When Al2V2O7 (space group C2/c) is calculated with r2SCAN+U, the electron effective mass m* is 9.30 m_0.